First-principles data

We ran r2SCAN+SOC on Hf3ZrRh2 (P4mm) and found that its density of states within about 0.4 eV of the Fermi level is 0.723 states/eV per atom.

We ran r2SCAN+rVV10 on a neutral Si-on-Ni antisite (4-fold site) in LaNi2Si2 (P4/nmm) (30-atom cell) and found that its density of states within about 0.4 eV of the Fermi level is 0.491 states/eV per atom.

We ran r2SCAN+rVV10 on Ni2CuTe4S2 (Cm) and found that its density of states within about 0.4 eV of the Fermi level is 0.537 states/eV per atom.

We ran PBEsol on Lu3Sc3Al2N (Fmm2) and found that its density of states within about 0.4 eV of the Fermi level is 0.776 states/eV per atom, its shear modulus (Hill average) is 54.58 GPa, its Young's modulus (Hill average) is 132.9 GPa, its highest zone-centre vibration of the computed cell is 465.1 cm⁻¹, its energy of mixing from Sc6Al2N and Lu6Al2N in the Fm-3m structure is 7.639 meV/atom and its Poisson's ratio (Hill average) is 0.217.

We ran AM05 on a Cd-on-Ca substitution (Cd_Ca) in Ba2SrCa (F-43m) (1 out of 8) and found that its density of states within about 0.4 eV of the Fermi level is 1.468 states/eV per atom.

We ran r2SCAN on Fe2PdMn3Ni9 (Imm2) and found that its density of states within about 0.4 eV of the Fermi level is 0.604 states/eV per atom, its spin polarisation near the Fermi level is -48.17 %, its largest spin moment on one atom is 3.737 μB and its energy of mixing from FeMnNi3 and PdMnNi3 in the Imm2 structure is -6.651 meV/atom.

When an As-on-Al substitution (As_Al) in beta-CoAl (doped with 6.25% arsenic) is calculated with r2SCAN, the density of states within about 0.4 eV of the Fermi level is 0.396 states/eV per atom, the spin polarisation near the Fermi level is 51.67 %, the net spin moment of the cell is 4.82 μB and the largest spin moment on one atom is 0.424 μB.

When a N-on-C substitution (N_C) (site 3 of 4) in Ta5V2C7 (R-3m) (doped with 14.3% nitrogen) is calculated with r2SCAN+SOC, the density of states within about 0.4 eV of the Fermi level is 0.416 states/eV per atom.

We ran r2SCAN+SOC on a neutral vanadium monovacancy (v_V) in V3Mo3Sn2 (R32) (supercell size: 32 atoms) and found that its density of states within about 0.4 eV of the Fermi level is 0.658 states/eV per atom.

When a Zr-on-Sc substitution (Zr_Sc) in ScIn (P4/mmm) (1 out of 16) is calculated with PBEsol, the density of states within about 0.4 eV of the Fermi level is 0.870 states/eV per atom.

We ran optB88-vdW on a W-on-Zr substitution (W_Zr) in Ca4Zr3TaN8 (R-3m) (1 out of 6) and found that its density of states within about 0.4 eV of the Fermi level is 0.213 states/eV per atom.

We ran LDA on a Pt-on-Co substitution (Pt_Co) in Ru3CoAl4 (P4/mmm) (1 out of 4) and found that its density of states within about 0.4 eV of the Fermi level is 0.663 states/eV per atom.